Computed values

γ′-TiNi3 / HSE06 / lowest optical phonon at the zone centre (negative if imaginary) 189.1 cm⁻¹
Sn3PtS6Se2 in P3m1, +1.2% uniaxial strain along [11-20] / r²SCAN+D3(BJ) / lowest optical phonon at the zone centre (negative if imaginary) 16.41 cm⁻¹
ZnAlBSe4 in I-4, on the lattice of ZnAlBS4 / r2SCAN / lowest optical phonon at the zone centre (negative if imaginary) 92.55 cm⁻¹ / mean electronic relative permittivity 6.614 / long-wavelength refractive index (mean over directions) 2.572 / birefringence (extraordinary less ordinary index) -0.043
rhombohedral CsScTe2 in R-3m, no. 166 / SevenNet-l3i5 (machine-learned potential) / lowest optical phonon at the zone centre (negative if imaginary) 45.49 cm⁻¹
monoclinic CdPb3SSeTe2 in Cm, no. 8 / r2SCAN / lowest optical phonon at the zone centre (negative if imaginary) 32.50 cm⁻¹
trigonal Zr6CN5 in P-3m1, no. 164 / PBEsol / lowest optical phonon at the zone centre (negative if imaginary) 96.93 cm⁻¹ / resistivity from phonons at 300 K (in the basal plane) 13.62 μΩ cm / resistivity from phonons at 300 K (along c) 17.53 μΩ cm / electron-phonon coupling constant λ 0.604 / electrons' mean free path at 300 K 6.521 nm
Ag2HgCl2Br2 in C2 / HSE06 / lowest optical phonon at the zone centre (negative if imaginary) 25.41 cm⁻¹
rhombohedral Ta4Mo in R-3m, no. 166 / HISS / lowest optical phonon at the zone centre (negative if imaginary) 119.7 cm⁻¹
tetragonal La2PdCu in P4/mmm, no. 123 / r2SCAN / lowest optical phonon at the zone centre (negative if imaginary) 47.54 cm⁻¹
orthorhombic Al3P2As in Imm2, no. 44, -1.6% (001) biaxial strain / r2SCAN / lowest optical phonon at the zone centre (negative if imaginary) 115.9 cm⁻¹ / mean lattice thermal conductivity at 300 K 52.84 W/(m K) / mean lattice thermal conductivity at 300 K with a single isotope of each element 52.84 W/(m K)
tetragonal Pb3BeN2O in P4/mmm, no. 123 / PBEsol / lowest optical phonon at the zone centre (negative if imaginary) -218.1 cm⁻¹
BaSr2ZnSi2O8 in P-3m1, -2.25% biaxial strain in the (11-20) plane / r2SCAN / lowest optical phonon at the zone centre (negative if imaginary) 25.84 cm⁻¹ / mean electronic relative permittivity 3.286 / long-wavelength refractive index (mean over directions) 1.813
tetragonal MgRh2NiC in P4/mmm, no. 123, -2.4% (110) biaxial strain / PBEsol / lowest optical phonon at the zone centre (negative if imaginary) 70.41 cm⁻¹
rhombohedral InAu2Sb in R-3m, no. 166, +2.4% strain along the [1-100] axis, no transverse cell relaxation / HSE06 / lowest optical phonon at the zone centre (negative if imaginary) 68.26 cm⁻¹
tetragonal NaCaBN2 in I-4m2, no. 119 / PBEsol / lowest optical phonon at the zone centre (negative if imaginary) 132.5 cm⁻¹ / mean electronic relative permittivity 3.082 / long-wavelength refractive index (mean over directions) 1.755 / birefringence (extraordinary less ordinary index) 0.174
Ni5AuSn6 in R-3, -2.25% biaxial strain in the (0001) plane / r2SCAN / lowest optical phonon at the zone centre (negative if imaginary) 66.33 cm⁻¹